{"formula": "Ag2AlF5", "case": "(010)-oriented film, with a thickness of about 14 Å, orientation given in the ordered crystal's own axes", "xc": "PBEsol+D3", "EA [eV]": 5.86}
{"formula": "CdCl2 (cadmium(II) chloride)", "sg": "R-3m, rhombohedral", "case": "two-dimensional (2D) nanosheet, 5 ML", "xc": "r²SCAN+D3(BJ)", "EA [eV]": 4.05}
{"formula": "Pb2SSe", "case": "sheet", "xc": "DFT (PBEsol)", "remark": "doubtful", "EA [eV]": 3.07}
{"formula": "CdSb2Si", "sg": "I-42d, tetragonal", "case": "(110) face, 9.0 Å slab", "xc": "WC", "EA [eV]": 4.27}
{"formula": "Na3TaS4 (sodium tetrathiotantalate)", "sg": "I-42m, tetragonal", "case": "(100) face, 6.2 Å slab", "xc": "hybrid DFT (HSE06)", "EA [eV]": 2.45}
{"formula": "Al2FeLiO6", "sg": "C2/m, monoclinic", "case": "(010) face, 16.8 Å slab", "xc": "hybrid DFT (HSE06)", "remark": "not the ground state", "EA [eV]": 4.68}
{"formula": "KCaBiI6", "sg": "P312", "case": "(11-20) surface, 15.8 Å film", "xc": "hybrid DFT (HSE06)", "EA [eV]": 3.87}
{"formula": "O3VZn", "sg": "Cmcm, orthorhombic", "case": "(010) face, 20.3 Å slab", "xc": "BEEF-vdW", "EA [eV]": 4.83}